Formula	Space group	Functional	Result
NiPt₂Rh₃	C2/m	LDA+SOC	electronic density of states near the Fermi level (within about 0.2 eV) 1.805 states/eV per atom; largest single-site spin moment (m_max) 0.200 Bohr magnetons; maximum absolute site-resolved orbital moment m_orb 0.012 Bohr magnetons
Bi₂FeLa₆	P6̄2m	DFT (PBEsol)	electronic density of states near the Fermi level (within about 0.2 eV) 1.421 states/eV per atom; spin polarization near the Fermi level -7.72 %; largest single-site spin moment (m_max) 0.827 Bohr magnetons